Calculated properties

cubic TaC in Fm-3m, Si diffusion via vacancies, substitutional on the C site, paired with V_C by PBEsol on r2SCAN geometries (remark: the same calculation in r2SCAN missed its lab check) → extrinsic diffusion activation energy (fixed vacancy concentration) 3.07 eV
near-interface Si dangling bond with two C and one N back-bonds at nitrided SiO<sub>2</sub> on 4H-SiC(11-20), 0.6 Å into the 4H-SiC from interface 1, total charge +1, reaction: Si-H + H on an anion → bare Si + H2 by HISS (remark: one path at one site in one model; the same calculation in HSE06 missed its lab check) → energy of the initial state relative to the neutral dangling bond alone, H2 in the gas and a hole at the valence edge of 4H-SiC -3.66 eV, energy of the transition state relative to the neutral dangling bond alone, H2 in the gas and a hole at the valence edge of 4H-SiC -1.35 eV, energy of the final state relative to the neutral dangling bond alone, H2 in the gas and a hole at the valence edge of 4H-SiC -1.84 eV